exchange reaction SiCl₄(g) + AlI₃(g) → SiCl₃I(g) + AlClI₂(g) | CCSD(T)//ωB97X-D3(BJ) (remark: not checked against measurements) | reaction enthalpy at 298 K: 10.2 kJ/mol
gas-phase reaction TiCp(NMe2)3 + NH3 → Ti(NH2)(NMe2)3 + CpH | ωB97M(2)//PBE0-D3(BJ) (remark: not checked against measurements) | reaction enthalpy at 298 K: 83.0 kJ/mol
gas-phase reaction WOF4 + SiH4 → W(O)HF3 + SiH3F | ωB97M(2)//PBE0-D3(BJ) (remark: not checked against measurements) | reaction enthalpy at 298 K: 11.0 kJ/mol
gas-phase reaction MoOCl4 + HF → MoOFCl3 + HCl | PBE0-D3(BJ) (remark: not checked against measurements) | reaction enthalpy at 298 K: -5.7 kJ/mol | reaction entropy at 298 K and 1 bar: 13 J/(mol K)
gas-phase reaction SiH2(NEt2)2 → SiH3(NEt2) + EtN=CHMe | CCSD(T)//PBE0-D3(BJ) (remark: not checked against measurements) | reaction enthalpy at 298 K: 140.9 kJ/mol
the gas-phase reaction BMe2(NiPr2) → BHMe2 + iPrN=CMe2 | ωB97M-V//PBE0-D3(BJ) (remark: not checked against measurements) | reaction enthalpy at 298 K: 189.1 kJ/mol | Gibbs energy of reaction at 298 K and 1 bar: 126 kJ/mol | Gibbs energy of reaction at 500 K and 1 bar: 84 kJ/mol | Gibbs energy of reaction at 700 K and 1 bar: 42 kJ/mol
homogeneous gas reaction AlH(CH₃)₂ + SiCl₂ → Al(SiHCl₂)(CH₃)₂ (bond insertion) | CCSD(T)//ωB97X-D3(BJ) | reaction enthalpy at 298 K: -144.0 kJ/mol
the gas-phase ligand exchange WF6 + BCl3 → WClF5 + BCl2F | CCSD(T)//ωB97X-D3(BJ) (remark: not checked against measurements) | reaction enthalpy at 298 K: -22.7 kJ/mol